Calculated properties

Compound; Space group; Case; Theory; Result
AlIn2P3; P3m1; -; GFN1-xTB (tight binding); volume 24.6 Å³/atom
Ru5W2Ta3; P2/m; ε_biax = +2% in the (001) plane; DFT-PBEsol; density of states within about 0.2 eV of the Fermi level 0.598 states/eV per atom
Ga7P5As2; R3m; ε_biax = +3% in the (10-10) plane; GFN1-xTB (tight binding); "energy relative to the unstrained cell 15.61 meV/atom; mean in-plane stress, positive in tension 3.519 GPa"
ordered Ge0.5Si2.5N4; Pm; ε_biax = +2% in the (001) plane; HSE06@PBE; calculated smallest direct gap 5.527 eV
TiCoNiSi6; I4mm; +4.5% uniaxial strain along [100]; DFT-PBE; uniaxial stress, positive in tension 6.845 GPa
ordered GaP0.5As0.5; P3m1; ε_biax = -2% in the (10-10) plane; PET-OMat-S (machine-learned potential); lowest optical phonon at the zone centre (negative if imaginary) 57.21 cm⁻¹
Cs4NBr; P-43m; -; PET-OMat-S (machine-learned potential); formation energy -0.22 eV/atom
NbTaNa2O6; Pmm2; under 9 GPa pressure; DFT-r2SCAN; volume 11.8 Å³/atom